Simulation summary

RPBE on rescaled r2SCAN geometries gives carbon trapped by the nitrogen vacancy in tungsten mononitride in Pm-3m, cubic (C coordinated by 4 W) (remark: not checked against measurements) a ZPE-uncorrected E_bind(C_i–vacancy) with attraction taken as positive of 1.11 eV and a vacancy trap binding energy for the carbon interstitial (attraction positive, r2SCAN ZPVE included) of 1.11 eV.